NiCu8 (I4/mmm, no. 139)
functional: r²SCAN
elastic modulus c11: 274 GPa
elastic modulus c12: 87.9 GPa
elastic modulus c13: 151 GPa
elastic modulus c33: 212 GPa
elastic modulus c44: 103 GPa
elastic modulus c66: 32.9 GPa

Ta6W5Ge (Immm, no. 71)
functional: r²SCAN
unscreened free-carrier plasma energy ħω_p: 4.05 eV
smallest eigenvalue of the unscreened plasma frequency tensor: 3.73 eV
first (lowest) plasmon energy: 23.13 eV
absorptance averaged over the solar spectrum in the opaque limit: 41 %
T_lum (film thickness 10 nm): 17 %
bandwidth of hyperbolic dispersion: 0.00 eV

SrC4O4·3H2O (P-1, no. 2)
functional: r2SCAN+rVV10 shifted to the HSE06 gap
long-wavelength limit of the optical refractive index n_∞: 1.74
optical dielectric constant: 3.03
index of refraction n for 589 nm light: 1.79
double refraction at long wavelengths: 0.344
optical birefringence at 589 nm: 0.399
constringence: 19

TaRhCu (Ama2)
functional: r²SCAN
wavelength of the dip in R(λ): 740 nm
reflectance at the local minimum of the reflection spectrum: 45 %

RbBiNiBr6 (P312, no. 149)
functional: HSE
calculated E_gap: 3.45 eV

Ac(OH)2Cl (P21/m)
functional: r2SCAN+SOC
energy separation of the spin-split valence bands: 0.00 meV
valence-band spin-splitting coefficient α: 0.00 eV Å
conduction-band spin splitting Δ_c: 0.00 meV
conduction band spin splitting parameter α_c: 0.00 eV Å

Ti20Al3Si9 (Pm, no. 6)
functional: r²SCAN
density of states at the Fermi level: 0.53 per eV per atom

PdSb2 (Pa-3)
functional: r²SCAN
remark: metallic, and in good metals electrons carry most of the heat
electronic contribution to the thermal conductivity at 300 K (Wiedemann–Franz law): 21 W m⁻¹ K⁻¹
Pugh ratio (K/G): 2.58
longitudinal speed of sound: 4.17 km s⁻¹
shear wave velocity: 2.11 km s⁻¹
average sound velocity: 2.36 km s⁻¹
θ_Debye: 247 K
minimum phonon thermal conductivity: 0.57 W m⁻¹ K⁻¹